Simulation summary

| Compound | Symmetry | Case | Method | Remark | Result | measured |
|---|---|---|---|---|---|---|
| H atom transfer from adsorbed CHC to the Si-terminated C54-TiSi2(111) surface, leaving C2* | - | - | optB88-vdW//rev-vdW-DF2 | the same calculation in rev-vdW-DF2 missed its lab check; the surface itself rearranges | forward barrier E_a,fwd, referenced to the adsorbed reactant 1.23 eV | - |
| fragmentation of adsorbed CHNH into CH and NH adspecies on Si-terminated NiSi2(111) | - | - | rev-vdW-DF2 | this method missed its lab check; the surface itself rearranges | forward barrier E_a,fwd, referenced to the adsorbed reactant 1.87 eV | - |
| adatom on Rh(111) | - | added Rh atom (originally bonded to 3 Rh) carrying 3 hfac, 1.55 nm² cell | r2SCAN+rVV10 | a state may be metastable; crowded by its periodic images; its electronic state is in doubt; r2SCAN+rVV10's magnetism here may be an artefact | Rh Bader charge 1.16 e; total ligand charge by Bader partitioning -3.13 e; outward displacement of the Rh atom 0.40 angstrom; shortest bond distance from the Rh atom to the surface 2.67 angstrom; number of unbroken bonds between the Rh atom and the surface 2 | - |
| cubic-derived (Fm-3m) ZrO2 (111) film with 4 layers of metal ions and vacuum on both sides | - | bare, held to its symmetry | r2SCAN on r2SCAN+rVV10 geometries | not checked against measurements; keeps its phase only while its symmetry is held | surface formation energy (mean of both faces) 1.03 J m-2; relative energy ΔE referenced to monoclinic P21/c bulk 528.5 meV per cation; size of the vacuum-level shift from one face to the other 0.00 eV | - |
| single adatom of Mo on Cu(111) with one quarter of its top-layer sites taken by Au | - | - | GGA-PBEsol | not checked against measurements; the added element's arrangement is assumed | E_d (hopping, easiest direction) 0.193 eV; exchange diffusion barrier with a surface atom 0.884 eV | - |
| isolated system of one neutral yttrium atom and one neutral lead atom | - | lowest electronic state found, relative to the separate atoms | scalar-relativistic PBE0 | not checked against measurements | interaction energy at a separation of 0.8 Å 730.9 eV; interaction energy at a separation of 0.9 Å 451.2 eV; interaction energy at a separation of 1 Å 287.1 eV | - |
| gaseous WSCl | - | name: chlorosulfidotungsten | ωB97M-V//ωB97X-D3(BJ) | not checked against measurements; a ground state's spin is unsure | adiabatic EA 2.25 eV; anion vertical electron detachment energy (VEDE) 2.36 eV | - |
| O_N in the TiN(001)/a-SiO2/TiN(001) stack with 1.7 excess O per nm² | - | in the electrode's outer plane at interface 1, at a site bonded to 5 Ti, 8.6×10¹³ per cm² | HSE | one site in one model; only its sign was checked against measurements | electron barrier shift (positive for an increase in effective work function) -0.03 eV | - |
| cubic platinum dialuminide (PtAl2) | No. 225 | (331) facet, outer planes as cut: Al/Pt/Al/Al at depths of 0.0/0.3/0.7/1.4 Å | rev-vdW-DF2 | not checked against measurements | surface formation energy 1.49 J m-2 | - |
| germanium-I | - | Hg_Ge defect, net spin 2 μB at charge 0 and 1 μB at charge -1 | DD-r2SCAN | the spin is unsure; depends on the cell's size | E(0/-1) - E_VBM 0.17 eV; E_CBM - E(0/-1) 0.53 eV | Ge (Fd-3m): defect level above the valence band 0.09 eV (for Hg, acceptor, lower level), defect level above the valence band 230 meV (for Hg, acceptor) |
| surface reaction CH3NCH2_ads → CH3NCH_ads + H_ads on HfN(100), Hf/N termination | - | - | r2SCAN+rVV10//rev-vdW-DF2 | not checked against measurements; the program warned about an electronic state | ΔE of reaction with adsorbates at infinite separation 0.14 eV | - |
| the aqueous half-reaction [Ir(OH)4(H2O)2] + H⁺ + e⁻ ⇌ [Ir(OH)3(H2O)3] | - | - | LC-ωPBE-D3(BJ)/SMD//B3LYP-D4 with no outer waters | the same calculation in ωB97M-V/SMD missed its lab check; the method's mean absolute error on like measurements is 0.44 V | standard reduction potential vs. SHE 0.63 V | - |